DFT results

Compound, Case, Theory, Remark, Reactive adsorption energy (against half a free Cl2 molecule) [eV]
"atomic Cl adsorbed on 4H-SiC(0001), with one H on each top Si atom", "coverage 1.02 per nm², reacted: HCl (with H from the surface, unbound)", ωB97M-V//r2SCAN+rVV10, not checked against measurements, 0.71